Simulation summary

strontium lead titanium oxide (SrPbTi₂O₆) in P4/mmm, #123, (001) biaxial strain, ε = +1.5% by PBEsol => lowest optical phonon at the zone centre (negative if imaginary) -186.9 cm⁻¹
nickel gold silver antimonide (Ni₅Au₇AgSb₃) in Amm2, #38 by MACE-MPA-0 (machine-learned potential) (remark: without LO-TO splitting) => highest zone-center phonon frequency 191 cm-1